Computed values

wz-GaN with a cation-site Sc concentration of 33.3%, (0001) film, -2% epitaxial strain, one Ga32Sc16N48 SQS supercell, single-domain state | r2SCAN+rVV10 (remark: this method missed its lab check) | effective piezoelectric coefficient d33,f of a clamped film along the film normal 3.85 pm/V
wz-GaN with a cation-site La concentration of 33.3%, (0001) film, -3% epitaxial strain, one Ga32La16N48 SQS supercell, single-domain state | r2SCAN+rVV10 (remark: this method missed its lab check; functionals disagree widely) | effective piezoelectric coefficient d33,f of a clamped film along the film normal -2.72 pm/V
ferroelectric Pca21-phase HfO2 with uncompensated V_O (1.56% of O sites), Hf32O63 supercell, 0% biaxial strain in the (111) film plane, monodomain, long axis in direction 1 and fluorite-referenced polarization in direction 3 | PBEsol (remark: not checked against measurements) | effective piezoelectric coefficient d33,f of a clamped film along the film normal -1.60 pm/V
polar orthorhombic (Pca21) Hf0.5Zr0.5O2 with Ti on 12.5% of the cation sites, stress-free, one quasi-random Hf14Zr14Ti4O64 cell, single domain, axis 1 the long one and 3 along the polarization as counted from fluorite | r2SCAN+rVV10 (remark: not checked against measurements; functionals disagree widely) | clamped-film piezoelectric coefficient d33,f along c -6.18 pm/V
wurtzite Al0.75Sc0.25N doped with Hf (6.25% of cation sites), charge-compensated by cation vacancies (2.08% of cation sites), (0001) film, +2% epitaxial strain, one Al32Sc12Hf3N48 SQS supercell, single-domain state | r2SCAN (remark: the same calculation in r2SCAN+rVV10 missed its lab check; functionals disagree widely) | effective piezoelectric coefficient d33,f of a clamped film along the film normal 17.95 pm/V
polar orthorhombic (Pca21) HfO2 with Mg on 3.12% of the cation sites and compensating vacancies on 1.56% of the O sites, (001) film at 0% biaxial strain, one quasi-random Hf31MgO63 cell, single domain, axis 1 the long one and 3 along the polarization as counted from fluorite | r2SCAN+rVV10 (remark: not checked against measurements) | effective piezoelectric coefficient d33,f of a clamped film along the film normal -3.10 pm/V
(Zn, Zr)-codoped w-AlN with Zn on 16.7% and Zr on 16.7% of cation sites, (0001) film, 0% epitaxial strain, one Al32Zn8Zr8N48 SQS supercell, single-domain state | LDA (remark: the same calculation in r2SCAN+rVV10 missed its lab check) | effective piezoelectric coefficient d33,f of a clamped film along the film normal 9.18 pm/V
wurtzite GaN with Ca on 16.7% of the cation sites and Hf on 16.7% of the cation sites, (0001) film at 0% biaxial strain, one quasi-random Ga32Ca8Hf8N48 cell, single domain | LDA (remark: the same calculation in r2SCAN+rVV10 missed its lab check) | effective piezoelectric coefficient d33,f of a clamped film along the film normal 6.82 pm/V
wurtzite AlN with Gd on 16.7% of the cation sites, (0001) film at -1% biaxial strain, one quasi-random Al40Gd8N48 cell, single domain | r2SCAN (remark: the same calculation in r2SCAN+rVV10 missed its lab check) | effective piezoelectric coefficient d33,f of a clamped film along the film normal 4.22 pm/V
(Ca, Ti)-codoped w-GaN with Ca on 16.7% and Ti on 16.7% of cation sites, (0001) film, -2% epitaxial strain, one Ga32Ca8Ti8N48 SQS supercell, single-domain state | LDA (remark: the same calculation in r2SCAN+rVV10 missed its lab check) | effective piezoelectric coefficient d33,f of a clamped film along the film normal 3.00 pm/V
o-HfO2 (Pca21) with 12.5 cation % Al filled layer by layer into adjacent cation planes stacked along [001] and compensating vacancies at 3.12% of the O positions, cell and ions relaxed to zero stress, Hf28Al4O62 cell, single-domain state, 1 along the long axis, 3 along P measured from the fluorite phase | r2SCAN (remark: not checked against measurements) | clamped-film piezoelectric coefficient d33,f along c -3.01 pm/V
ferroelectric Pca21-phase Hf0.5Zr0.5O2 with uncompensated V_O (3.12% of O sites), film orientation (111), biaxial strain -2%, alloy model: one Hf16Zr16O62 SQS, domain state: single, tensor axes: 1 = long axis, 3 = P direction from the fluorite reference | r2SCAN (remark: not checked against measurements) | effective piezoelectric coefficient d33,f of a clamped film along the film normal -3.95 pm/V